| crystal | space group | case | method | remark | result |
|---|---|---|---|---|---|
| rhombohedral Ta2HfV2C5 | R3m | neutral missing Hf atom (Va_Hf), 40-atom supercell, elemental reference states | HSE06 | doubtful: it includes the strain energy of another functional's geometry | formation energy 6.14 eV |
| 2H delafossite AlCuO2 | - | Pt substitutional on Cu (Pt_Cu), 1/8 substitution | vdW-DF-cx+U+SOC | - | net spin moment of the cell 0.960 μB; largest spin moment on one atom 0.275 μB; largest orbital moment on one atom, in size 0.170 μB |